Calculated properties

gaseous Te(NEtMe)2, name: bis(ethylmethylamido)tellurium by r2SCAN-D4//ωB97X-D3(BJ) (remark: not checked against measurements) => vertical ionization energy 7.35 eV, adiabatic electron affinity 0.75 eV, anion vertical detachment energy 1.65 eV
gaseous PCl2(hmds), name: (bis(trimethylsilyl)amino)dichlorophosphine by B2GP-PLYP-D3(BJ)//ωB97X-D3(BJ) (remark: not checked against measurements) => vertical ionization energy 8.99 eV, adiabatic ionization energy 8.09 eV, adiabatic electron affinity 1.15 eV, anion vertical detachment energy 3.37 eV
gaseous Pd(OH)(dmap), name: (1-dimethylamino-2-propoxo)(hydroxo)palladium by B2GP-PLYP-D3(BJ)//ωB97X-D3(BJ) (remark: not checked against measurements) => vertical ionization energy 8.06 eV, vertical electron affinity 0.92 eV, adiabatic electron affinity 1.49 eV, anion vertical detachment energy 2.06 eV
gaseous SbCl2(OiPr), name: dichloro(isopropoxo)antimony by r2SCAN-D4//ωB97X-D3(BJ) (remark: not checked against measurements) => vertical ionization energy 9.81 eV, adiabatic electron affinity 1.54 eV, anion vertical detachment energy 3.18 eV
gaseous YH(OiPr)2, name: hydridodiisopropoxoyttrium by r2SCAN-D4//ωB97X-D3(BJ) (remark: not checked against measurements) => vertical ionization energy 8.05 eV, adiabatic ionization energy (the cation is rearranged) 6.99 eV, vertical electron affinity 0.49 eV, adiabatic electron affinity 0.71 eV, anion vertical detachment energy 0.80 eV
gaseous SiF2(OSiMe3), name: difluoro(trimethylsiloxo)silicon by CCSD(T)//ωB97X-D3(BJ) (remark: not checked against measurements) => vertical ionization energy 9.20 eV, adiabatic ionization energy (the cation is rearranged) 5.96 eV, vertical electron affinity 1.14 eV, adiabatic electron affinity 2.10 eV, anion vertical detachment energy 3.14 eV
gaseous MoI4, name: molybdenum tetraiodide by CCSD(T)//ωB97X-D3(BJ) (remark: not checked against measurements; this method's vertical and adiabatic electronic energies are in an impossible order, so at least one is poor) => vertical ionization energy 7.70 eV, adiabatic ionization energy 7.84 eV
gaseous ZrF4(NH3), name: amminetetrafluorozirconium by CCSD(T)//ωB97X-D3(BJ) (remark: not checked against measurements) => vertical ionization energy 13.16 eV, adiabatic ionization energy (the cation is in loosely held pieces) 10.44 eV
gaseous VH(vinyl)3, name: hydridotrivinylvanadium by CCSD(T)//ωB97X-D3(BJ) (remark: not checked against measurements) => vertical ionization energy 6.87 eV, adiabatic ionization energy (the cation is rearranged) 4.40 eV, vertical electron affinity 0.54 eV, adiabatic electron affinity (the anion is rearranged) 1.84 eV, anion vertical detachment energy (the anion is rearranged) 2.41 eV
gaseous OsF5, name: osmium pentafluoride by CCSD(T)//ωB97X-D3(BJ) (remark: not checked against measurements; a large triples correction) => vertical ionization energy 11.83 eV
gaseous Mn(iPr-amd)2, name: bis(N,N'-diisopropylacetamidinato)manganese by r2SCAN-D4//ωB97X-D3(BJ) (remark: not checked against measurements) => vertical ionization energy 6.26 eV, adiabatic ionization energy 5.63 eV
gaseous PH(NEt2)2, name: bis(diethylamino)phosphine by ωB97M-V//ωB97X-D3(BJ) (remark: not checked against measurements) => vertical ionization energy 7.86 eV, adiabatic ionization energy 7.09 eV